orthorhombic RuNi5 [Amm2], (010)-plane biaxial strain: +2.4%; PBEsol+DMFT; max. long-lived d moment (PM state): 0.385 Bohr magnetons; largest instantaneous d-shell magnetic moment: 1.575 Bohr magnetons; quasiparticle mass enhancement: 2.022
AuNiS2 [P63/mmc]; PBEsol+DMFT; max. long-lived d moment (PM state): 0.278 Bohr magnetons; largest instantaneous d-shell magnetic moment: 1.141 Bohr magnetons; quasiparticle mass enhancement: 1.371
AlB2-type vanadium diboride [P6/mmm], keeping the MnB2 lattice; PBEsol+DMFT; max. long-lived d moment (PM state): 0.126 Bohr magnetons; largest instantaneous d-shell magnetic moment: 1.749 Bohr magnetons; quasiparticle mass enhancement: 1.164
orthorhombic Mo2InGaO8 [Imm2], [001], [010] shear strain component = +1.5%; PBEsol+DMFT; max. long-lived d moment (PM state): 1.373 Bohr magnetons; largest instantaneous d-shell magnetic moment: 1.962 Bohr magnetons
tetragonal Co9ZnGa2 [P4/mmm], (001) plane strained biaxially by -4.5%, remaining dimensions unchanged; PBEsol+DMFT; max. long-lived d moment (PM state): 0.552 Bohr magnetons; largest instantaneous d-shell magnetic moment: 1.490 Bohr magnetons; quasiparticle mass enhancement: 1.914
monoclinic SiMnSe4 [C2/m], keeping the TiMnSe4 lattice; PBEsol+DMFT; max. long-lived d moment (PM state): 3.127 Bohr magnetons; largest instantaneous d-shell magnetic moment: 3.364 Bohr magnetons
monoclinic MgMn3Hg2Te6 [C2]; PBEsol+DMFT; max. long-lived d moment (PM state): 4.825 Bohr magnetons; largest instantaneous d-shell magnetic moment: 4.843 Bohr magnetons
fct CoPt, (001)-plane biaxial strain: +3%; PBEsol+DMFT; max. long-lived d moment (PM state): 1.414 Bohr magnetons; largest instantaneous d-shell magnetic moment: 1.849 Bohr magnetons; quasiparticle mass enhancement: 3.330